Computed values

Task: estimate the DFT-PBEsol result for ordered Sn0.5SiGe1.5N4 (Pm).
Answer: bulk elastic modulus 183 GPa